DFT results

PET-OMat-S (machine-learned potential) run on orthorhombic Hf2GeNbO8 [No. 25] (remark: without LO-TO splitting) finished: highest Γ-point phonon frequency = 688 1/cm
PET-OMat-S (machine-learned potential) run on hexagonal Cd2AsBr [No. 187] (remark: without LO-TO splitting) finished: highest Γ-point phonon frequency = 136 1/cm